{"compound": "YIr2Ga2", "space_group": "P4/nmm", "method": "r2SCAN", "absorption of a small sphere in water (400 to 700 nm) [μm²/μm³]": 14, "absorption of a small sphere in water (700 to 1350 nm) [μm²/μm³]": 5.5}
{"compound": "Lu4Zr3O12 (lutetium zirconium oxide)", "space_group": "P-1, triclinic", "method": "r2SCAN", "elastic constant (C45) [GPa]": -3.7, "elastic constant (C46) [GPa]": 1.7, "elastic constant (C56) [GPa]": 5.3}
{"compound": "HfTa5C4", "space_group": "C2/m", "method": "r2SCAN", "remark": "metallic, and in good metals electrons carry most of the heat", "bulk over shear modulus": 1.94, "longitudinal sound speed [km/s]": 5.57, "transverse sound speed [km/s]": 3.08, "mean sound speed [km/s]": 3.43, "Debye temperature [K]": 433, "minimum lattice thermal conductivity [W/(m K)]": 1.2}
{"compound": "WSb3(PO4)6", "space_group": "R3, rhombohedral", "method": "r2SCAN+U", "theoretical least direct gap [eV]": 1.03, "theoretical band gap with spin-orbit coupling [eV]": 0.48}
{"compound": "Nb5Mo4", "space_group": "I4/mmm", "method": "r2SCAN", "states at the Fermi level [per eV per atom]": 0.62}
{"compound": "Ba2AgP (barium silver phosphide)", "space_group": "R3m, rhombohedral", "method": "r2SCAN+rVV10 shifted to the HSE06 gap", "theoretical onset above band gap [eV]": 0.28, "onset of direct absorption at 10 per μm [eV]": 1.59, "direct absorption at 589 nm [per μm]": 19, "efficiency of an ideal solar cell 0.5 μm thick by direct absorption [%]": 24.7}
{"compound": "C18H26K2N2O4S4", "space_group": "P-1, triclinic", "method": "r2SCAN+rVV10", "volume [Å³ per atom]": 10.3}
{"compound": "V2MoCr intermetallic", "space_group": "F-43m, cubic", "method": "r2SCAN", "colour CIELAB (L*)": 83, "colour CIELAB (a*)": -2, "colour CIELAB (b*)": 4, "colour CIELAB (C*)": 5}
{"compound": "HfMn2Ge2 (hafnium manganese germanide)", "space_group": "I4/mmm, tetragonal", "method": "r2SCAN", "nearest neighbours (Ge–Ge) [Å]": 2.41, "nearest neighbours (Mn–Ge) [Å]": 2.42, "nearest neighbours (Hf–Ge) [Å]": 2.91}
{"compound": "Li(NH3)I", "space_group": "Cmc21, orthorhombic", "method": "r2SCAN+rVV10", "hole density of states mass [m_e]": 3.3, "effective density of valence states at 300 K [per cm³]": 1.5e+20, "distance to the next valence band [eV]": 0.01}
{"compound": "MgHf5Rh6 intermetallic", "space_group": "Immm, orthorhombic", "method": "r2SCAN", "energy of formation [eV per atom]": -0.89}
{"compound": "HfVF6 (hafnium vanadium fluoride)", "space_group": "Fm-3m, cubic", "method": "r2SCAN+U", "mean spins with what they induce (V) [μB]": 3}
{"compound": "Sr3GeS4", "space_group": "Pmn21, orthorhombic", "method": "r2SCAN+rVV10", "electrons per atom (filled shells, Ge 4s)": 1.8, "band centre from the valence band top (filled shells, Ge 4s) [eV]": -6.31, "electrons per atom (filled shells, Ge 4p)": 2.0, "electrons per atom (filled shells, S 3p)": 5.2, "band centre from the valence band top (filled shells, S 3p) [eV]": -2.05}
{"compound": "BaAu2Bi2 intermetallic", "space_group": "I4/mmm, tetragonal", "method": "r2SCAN+rVV10", "unscreened plasma energy of free electrons [eV]": 5.52, "least unscreened plasma energy over polarisations [eV]": 1.98, "lowest plasmon [eV]": 11.12, "plasmonic quality −ε1/ε2 at 633 nm": 0.00, "sunlight absorbed by an opaque piece [%]": 42, "daylight through a 10 nm film [%]": 36}
{"compound": "CsRbZrO3 (cesium rubidium zirconium oxide)", "space_group": "C2/c, monoclinic", "method": "r2SCAN + spin-orbit coupling", "r2SCAN gap with the coupling [eV]": 4.10}
{"compound": "Nb2SiTe4", "space_group": "P-1, triclinic", "method": "r2SCAN+rVV10", "bulk over shear modulus": 1.46, "longitudinal sound speed [km/s]": 3.42, "transverse sound speed [km/s]": 2.05, "mean sound speed [km/s]": 2.26, "Debye temperature [K]": 228, "minimum lattice thermal conductivity [W/(m K)]": 0.48}
{"compound": "Ca2Pd3ZnSn4 intermetallic", "space_group": "P-4m2, tetragonal", "method": "r2SCAN", "states at the Fermi level [per eV per atom]": 0.42}
{"compound": "WMn3Pt12 intermetallic", "space_group": "P4/mmm, tetragonal", "method": "r2SCAN", "energy of formation [eV per atom]": -0.45}
{"compound": "C16H14O2", "space_group": "P21, monoclinic", "method": "r2SCAN+rVV10", "volume [Å³ per atom]": 9.1}
{"compound": "Sr3La intermetallic", "space_group": "P-6m2, hexagonal", "method": "r2SCAN", "mean Bader charge (Sr) [e]": 0.40, "mean Bader charge (La) [e]": -1.02}
{"compound": "YRhZn3 intermetallic", "space_group": "P21/m, monoclinic", "method": "r2SCAN", "bulk modulus [GPa]": 96}
{"compound": "C7H6N2S3", "space_group": "P21/c", "method": "r2SCAN+rVV10", "distance to the next valence band [eV]": 0.05}
{"compound": "CaNi3AlB (calcium nickel aluminum boride)", "space_group": "P6/mmm, hexagonal", "method": "r2SCAN", "reflectance (450 nm) [%]": 42, "reflectance (550 nm) [%]": 54, "reflectance (633 nm) [%]": 57, "reflectance (650 nm) [%]": 57}
{"compound": "CsZnPdF5", "space_group": "Imma", "method": "r2SCAN", "electron mass (along c) [m_e]": 1.2, "electron mass (along b) [m_e]": 1.8, "electron mass (along a) [m_e]": 17}